Calculated properties

At the DFT (PBEsol) level, ScPt (R-3m, no. 166) shows a density of states within about 0.4 eV of the Fermi energy of 0.643 states/eV per atom, a Hill shear modulus of 44.23 GPa, a modulus of elasticity (Hill average) of 121.0 GPa, an elastic stiffness constant C11 of 221.4 GPa, an elastic stiffness constant C12 of 122.1 GPa and an elastic stiffness constant C13 of 112.0 GPa. According to DFT (PBEsol), Zr3TiC4 (Pm-3m) has a longitudinal wave speed c_L in a polycrystal of 8.584 km/s, a polycrystalline transverse sound velocity of 5.198 km/s and a Debye temperature from elastic constants of 744.7 K.